Computed values

| Crystal | Space group | System | Method | Result |
|---|---|---|---|---|
| InGaTe3 | Cc, #9 | (021) face | r²SCAN | surface energy 0.3 J/m2 |
| Ti2NbSn | Fm-3m, #225 | (110) face | r²SCAN | surface energy 1.8 J/m2 |
| K2Sn2O3 | I213 | temperature: 900, bands: hse06, carriers: electrons, doping: 19 | phonons at Γ and the response to a field (r2SCAN+rVV10) | εs (AMSET input) 8.7; effective PO phonon energy ħω_PO 48 meV |
| CdZnSeS | R3m | - | r2SCAN+rVV10 | lattice thermal conductivity along the a axis at 300 K from the Boltzmann transport equation with r2SCAN 5.03 W/m-K; phonon thermal conductivity along b at 300 K from r²SCAN Boltzmann transport calculations 5.03 W/m-K; c-axis κ_lat at 300 K from first-principles Boltzmann transport (r²SCAN) 5.45 W/m-K; phonon MFP at 50% of cumulative κL at 300 K from the Boltzmann transport equation with r2SCAN 78.0 nm; average lattice thermal conductivity κL at 300 K without isotope scattering (Boltzmann transport equation, r2SCAN) 5.27 W/m-K; four-phonon scattering fraction for heat-carrying modes at 300 K from the Boltzmann transport equation with r2SCAN 24.2 % |
| CaRh2Si2 | I4/mmm | - | r²SCAN | shear modulus 84 GPa; Young's modulus 207 GPa |
| CaBr2·2H2O | C2/m, #12 | - | r2SCAN+rVV10 | heat of formation -1.5 eV atom⁻¹ |
| La4Sb2Te | I4/mmm | - | revTPSS | magnetization M 0.0 Bohr magnetons per atom |
| cubic Laves phase lanthanum dialuminide | Fd-3m, #227 | - | r2SCAN+rVV10, quasi-harmonic to first order | r2SCAN thermal pressure coefficient at 300 K 2.36 MPa/K; r2SCAN mean Grüneisen constant at 300 K including London dispersion 1.34; vdW-corrected r2SCAN CLTE at T = 300 K, averaged over the three axes 11.21 ×10⁻⁶ K⁻¹ |
| Sc5Ru | Cmmm, #65 | - | r²SCAN | RMS Fermi velocity vF,rms 2.10 10⁵ m/s; ħω_p,a 2.07 eV; plasma frequency for light polarized along b 1.58 eV; ωp (E ∥ c) 2.26 eV |
| AgMg2AlTe4 | I-4, #82 | - | r²SCAN | mass density 4.46 g/cm³; decomposition energy (negative if stable) 12 meV per atom; E_coh 3.11 eV atom⁻¹ |
| LiBS2 | I-42d | - | r²SCAN | mass density 2.30 g/cm³; decomposition energy (negative if stable) 3 meV per atom; E_coh 4.34 eV atom⁻¹ |
| Ba8V7O22 | R-3m, #166 | - | PBEsol+U, on the structure from r2SCAN+U | optical dielectric constant 7.26 |